DFT results

Within transition-state theory on r²SCAN+rVV10, butanethiol adsorbed on β-Si3N4(0001) with a mixed termination of Si-H at 6.0 nm⁻² and NH at 6.0 nm⁻² (supercell area of 1.50 nm²) (remark: not checked against measurements) is found to have a Arrhenius activation energy of molecular desorption (250 °C) of 0.44 eV, a log10 of the prefactor of molecular desorption in s⁻¹ (250 °C) of 16.7, a log10 of the rate constant of molecular desorption in s⁻¹ (150 °C) of 11.3, a log10 of the rate constant of molecular desorption in s⁻¹ (250 °C) of 12.4 and a log10 of the rate constant of molecular desorption in s⁻¹ (350 °C) of 13.0. Within transition-state theory on optB88-vdW//r²SCAN+rVV10, Mo(C6H6)2 adsorbed on a full inhibitor layer of acetic acid (bound by AcOH + OH* → C2H3O2* + H2O; 3.4 per nm²), less one molecule per cell, on amorphous SiO2 with 4.1 OH per nm² (1.45 nm² cell) (remark: not checked against measurements; a structure isn't fully relaxed; one patch of a glass that a learned potential made; the slab has a lower form; with estimated vibrations) is found to have a Arrhenius activation energy of molecular desorption (250 °C) of 0.67 eV, a log10 of the rate constant of molecular desorption in s⁻¹ (150 °C) of 8.4, a log10 of the rate constant of molecular desorption in s⁻¹ (250 °C) of 9.9 and a log10 of the rate constant of molecular desorption in s⁻¹ (350 °C) of 11.0. Imidazole adsorbed on amorphous Al2O3 surface with an OH density of 7.2 nm⁻² (supercell area of 1.11 nm²) was studied in transition-state theory on HSE06-D3(BJ)//r²SCAN+rVV10 (remark: not checked against measurements; one patch of a glass that a learned potential made; the slab has a lower form), where its Arrhenius activation energy of molecular desorption (250 °C) equals 1.39 eV, its log10 of the rate constant of molecular desorption in s⁻¹ (150 °C) equals 0.8, its log10 of the rate constant of molecular desorption in s⁻¹ (250 °C) equals 3.9, its log10 of the rate constant of molecular desorption in s⁻¹ (350 °C) equals 6.1 and its log10 of the rate constant of molecular desorption in s⁻¹ (450 °C) equals 7.6. Within transition-state theory on rev-vdW-DF2//r²SCAN+rVV10, SiH3(NSi2H6) adsorbed on a full inhibitor layer of (dimethylamino)trimethylsilane (bound by SiMe3(NMe2) → SiC5H14N* + ½ H2; 2.0 per nm²) on clean W(110) (supercell area of 1.48 nm²) (remark: not checked against measurements; the inhibitors move aside, over an unknown barrier; with estimated vibrations) is found to have a Arrhenius activation energy of molecular desorption (250 °C) of 2.42 eV, a log10 of the rate constant of molecular desorption in s⁻¹ (150 °C) of -7.2, a log10 of the rate constant of molecular desorption in s⁻¹ (250 °C) of -1.7 and a log10 of the rate constant of molecular desorption in s⁻¹ (350 °C) of 2.0. Within transition-state theory on r²SCAN+rVV10, RuO4 adsorbed on a full inhibitor layer of thiophene (bound by thiophene → C4H4S*; 2.5 per nm²) on bare Ru(0001) (1.57 nm² cell) (remark: not checked against measurements; with estimated vibrations) is found to have a Arrhenius activation energy of molecular desorption (250 °C) of 2.98 eV, a log10 of the prefactor of molecular desorption in s⁻¹ (250 °C) of 17.7, a log10 of the rate constant of molecular desorption in s⁻¹ (150 °C) of -17.8, a log10 of the rate constant of molecular desorption in s⁻¹ (250 °C) of -11.0 and a log10 of the rate constant of molecular desorption in s⁻¹ (350 °C) of -6.4. Within transition-state theory on optB88-vdW//r²SCAN+rVV10, tetrakis(ethylmethylamido)hafnium adsorbed on bare a-HfO2 (supercell area of 1.19 nm²) (remark: not checked against measurements; crowded by its periodic images; one patch of a glass that a learned potential made; the adsorbed molecule has a nearly broken bond) is found to have a Arrhenius activation energy of molecular desorption (250 °C) of 3.47 eV, a log10 of the rate constant of molecular desorption in s⁻¹ (150 °C) of -19.1, a log10 of the rate constant of molecular desorption in s⁻¹ (250 °C) of -11.1, a log10 of the rate constant of molecular desorption in s⁻¹ (350 °C) of -5.8 and a log10 of the rate constant of molecular desorption in s⁻¹ (450 °C) of -1.9. Within transition-state theory on optB88-vdW//r²SCAN+rVV10, imidazole adsorbed on pristine (100) surface of TiN (supercell area of 1.16 nm²) (remark: not checked against measurements; its electronic state is in doubt) is found to have a Arrhenius activation energy of molecular desorption (250 °C) of 1.00 eV, a log10 of the rate constant of molecular desorption in s⁻¹ (150 °C) of 4.8, a log10 of the rate constant of molecular desorption in s⁻¹ (250 °C) of 7.1, a log10 of the rate constant of molecular desorption in s⁻¹ (350 °C) of 8.6 and a log10 of the rate constant of molecular desorption in s⁻¹ (450 °C) of 9.7.